DFT results

LAK on r2SCAN geometries run on amorphous In-Ga-Zn-O (In:Ga:Zn = 2:2:1), O atom (bonded to 2 Ga and 1 Zn; 2.90 Å from the defect) at interstitial H (charge +1; as a hydroxyl; nearest metals Ga at 2.2 Å, Ga at 2.5 Å, Ga at 2.7 Å, In at 2.8 Å and Ga at 3.3 Å) (remark: such values missed their lab check; a learned potential made the glass) finished: oxygen-17 quadrupolar coupling C_Q = 5.15 MHz
HSE06 on r2SCAN geometries run on amorphous InGaZnO4 (cooled at 270 K/ps), O atom (bonded to 2 Ga and 1 Zn; 2.79 Å from the defect) at an O vacancy holding two H (charge +2; as one H on metal and a hydroxyl; the missing O was bonded to 1 In, 1 Ga and 2 Zn; nearest metals Ga at 1.8 Å, In at 2.1 Å, Zn at 2.4 Å, Zn at 2.5 Å and In at 3.5 Å) (remark: such values missed their lab check; a learned potential made the glass) finished: oxygen-17 quadrupolar coupling C_Q = 6.26 MHz
r²SCAN run on amorphous In-Ga-Zn-O (In:Ga:Zn = 1:1:2), O atom (bonded to 2 Ga and 1 Zn; 2.60 Å from the defect) at an O vacancy (charge 0; the missing O was bonded to 2 In and 1 Ga; nearest metals In at 2.0 Å, In at 2.4 Å, Ga at 2.6 Å, Zn at 3.1 Å and In at 3.8 Å) (remark: such values missed their lab check; a learned potential made the glass) finished: oxygen-17 quadrupolar coupling C_Q = 5.16 MHz, quadrupolar asymmetry parameter η_Q = 0.41
LAK on r2SCAN geometries run on In₂O₃ with an amorphous structure, O atom (bonded to 4 In at 2.08 to 2.21 Å), quenched, defect-free, sample ID 3 (remark: such values missed their lab check; a learned potential made the glass) finished: oxygen-17 quadrupolar coupling C_Q = -1.53 MHz
r²SCAN run on amorphous In-Ga-Zn-O (In:Ga:Zn = 10:1:1), O atom (bonded to 4 In; 3.29 Å from the defect) at an O vacancy (charge +2; the missing O was bonded to 4 In; nearest metals In at 2.3 Å, In at 2.4 Å, In at 2.4 Å, In at 2.8 Å and In at 3.4 Å) (remark: such values missed their lab check; a learned potential made the glass) finished: oxygen-17 quadrupolar coupling C_Q = -1.46 MHz, quadrupolar asymmetry parameter η_Q = 0.89
r2SCAN with semicore states run on In-Ga-O in the amorphous phase (In:Ga at. ratio 2:1), O atom (bonded to 2 In and 1 Ga at 1.84 to 2.19 Å), quenched, defect-free, sample ID 1 (remark: such values missed their lab check; a learned potential made the glass) finished: oxygen-17 quadrupolar coupling C_Q = 5.30 MHz
r²SCAN run on amorphous In-Ga-Zn-O (In:Ga:Zn = 2:3:1), O atom (bonded to 3 In; 3.10 Å from the defect) at interstitial H (charge -1; as H on metal; nearest metals Ga at 1.6 Å, In at 2.2 Å, Ga at 3.0 Å, Zn at 3.0 Å and Ga at 3.3 Å) (remark: such values missed their lab check; a learned potential made the glass; usually not the lowest form at this charge; includes a lasting rearrangement of the glass) finished: oxygen-17 quadrupolar coupling C_Q = 6.21 MHz, quadrupolar asymmetry parameter η_Q = 0.24
HSE06 on r2SCAN geometries run on amorphous In-Ga-Zn-O (In:Ga:Zn = 3:1:2), O atom (bonded to 1 In, 2 Ga and 1 Zn at 1.90 to 2.11 Å), quenched, defect-free, sample ID 2 (remark: such values missed their lab check; a learned potential made the glass) finished: oxygen-17 quadrupolar coupling C_Q = 3.31 MHz